{"compound": "cubic ordered Mg0.75Cd0.25Te", "space_group": "P-43m", "system": "substitutional P on the Mg site (P_Mg), alloy with an ordered atomic arrangement", "method": "r2SCAN+rVV10 with HSE06 band edges", "zero-phonon energy for hole capture at a centre of charge 0 [eV]": 1.55, "reorganisation energy λ for hole capture by a centre of charge 0 [eV]": 0.79, "average phonon energy ⟨ħω⟩ for hole trapping at a defect of charge 0 [meV]": 21, "lower bound on the HR factor for hole capture at charge 0": 37.7, "classical nonradiative hole-trapping barrier (defect charge 0 before capture) [eV]": 0.18, "emission linewidth at room temperature for hole capture by the 0 charge state [eV]": 0.49}